crystal; theory; remark; result
the gas-phase reaction [RhCl(CO)2]2 → 2 RhCl(CO)2; r2SCAN-D4//PBE0-D3(BJ); not checked against measurements; 298 K dissociation enthalpy 229.4 kJ mol⁻¹
gas-phase reaction [Sn(OiPr)4]2 → 2 Sn(OiPr)4; PBE0-D3(BJ); not checked against measurements; "298 K dissociation enthalpy 127.7 kJ mol⁻¹; entropy of reaction at 298 K and 1 bar 218 J/(mol K)"
gas-phase reaction [Ga(NEt2)3]2 → 2 Ga(NEt2)3; PBE0-D3(BJ); not checked against measurements; "298 K dissociation enthalpy 144.6 kJ mol⁻¹; entropy of reaction at 298 K and 1 bar 269 J/(mol K)"
gas-phase reaction [GaCl2(SH)]2 → 2 GaCl2(SH); r2SCAN-D4//PBE0-D3(BJ); not checked against measurements; 298 K dissociation enthalpy 125.4 kJ mol⁻¹
the gas-phase reaction [BHMe2]2 → 2 BHMe2; ωB97M-V//PBE0-D3(BJ) in PySCF; not checked against measurements; 298 K dissociation enthalpy 95.1 kJ mol⁻¹
the gas-phase reaction [ZnMe(OH)]2 → 2 ZnMe(OH); PBE0-D3(BJ); not checked against measurements; "298 K dissociation enthalpy 133.6 kJ mol⁻¹; entropy of reaction at 298 K and 1 bar 161 J/(mol K)"
gas-phase reaction [AlMe2(NH2)]2 → 2 AlMe2(NH2); r2SCAN-D4//PBE0-D3(BJ); not checked against measurements; 298 K dissociation enthalpy 238.0 kJ mol⁻¹
the gas-phase reaction Nb3F15 → 3 NbF5; ωB97M-V//PBE0-D3(BJ); not checked against measurements; Δ_dissH(298 K) 188.5 kJ mol⁻¹
the gas-phase reaction [WBr5]2 → 2 WBr5; r2SCAN-D4//PBE0-D3(BJ); "not checked against measurements; a ground state's spin is unsure; spin-orbit coupling is treated only roughly"; 298 K dissociation enthalpy 49.4 kJ mol⁻¹
gas-phase reaction [Mg(NCO)2]2 → 2 Mg(NCO)2; PBE0-D3(BJ); not checked against measurements; "298 K dissociation enthalpy 206.2 kJ mol⁻¹; entropy of reaction at 298 K and 1 bar 154 J/(mol K)"
gas-phase reaction [BH2(vinyl)]2 → 2 BH2(vinyl); ωB97M-V//PBE0-D3(BJ); not checked against measurements; "298 K dissociation enthalpy 118.0 kJ mol⁻¹; reaction free energy at 298 K and 1 bar 63 kJ mol⁻¹; reaction free energy at 500 K and 1 bar 24 kJ mol⁻¹; reaction free energy at 700 K and 1 bar -14 kJ mol⁻¹"
the gas-phase reaction [SrCl2]2 → 2 SrCl2; ωB97M-V//PBE0-D3(BJ); not checked against measurements; "298 K dissociation enthalpy 236.5 kJ mol⁻¹; reaction free energy at 298 K and 1 bar 184 kJ mol⁻¹; reaction free energy at 500 K and 1 bar 148 kJ mol⁻¹; reaction free energy at 700 K and 1 bar 112 kJ mol⁻¹"
gas-phase reaction [Ti(NEtMe)4]2 → 2 Ti(NEtMe)4; ωB97M-V//PBE0-D3(BJ); "not checked against measurements; the dimer is a loose pair"; "298 K dissociation enthalpy 35.8 kJ mol⁻¹; reaction free energy at 298 K and 1 bar -26 kJ mol⁻¹; reaction free energy at 500 K and 1 bar -72 kJ mol⁻¹; reaction free energy at 700 K and 1 bar -118 kJ mol⁻¹"
gas-phase reaction [BH2(OH)]2 → 2 BH2(OH); ωB97M(2)//PBE0-D3(BJ); not checked against measurements; 298 K dissociation enthalpy 28.1 kJ mol⁻¹
the gas-phase reaction [TaBr5]2 → 2 TaBr5; ωB97M(2)//PBE0-D3(BJ); not checked against measurements; 298 K dissociation enthalpy 74.5 kJ mol⁻¹
the gas-phase reaction [ZnCl(OEt)]2 → 2 ZnCl(OEt); PBE0-D3(BJ); not checked against measurements; "298 K dissociation enthalpy 182.4 kJ mol⁻¹; entropy of reaction at 298 K and 1 bar 190 J/(mol K)"